the product complex of the gas-phase silylation Co(acac)2 + Si2H6 → Co(SiH3)(acac) + SiH3OC(CH3)(CHC(CH3)(O)), quartet; acac: acetylacetonate by ωB97X-D3(BJ) → length of the Co–O bond that is cleaved in the reaction 2.06 Å, cobalt-oxygen bond order from Mayer analysis for the bond that the reaction breaks 0.37, length of the Si-Si bond cleaved in the reaction 4.28 Å, Mayer bond index of the scissile Si–Si bond 0.00, r_Co–Si (bond formed during the reaction) 2.41 Å, Co-Si Mayer bond order (bond formed by the reaction) 0.88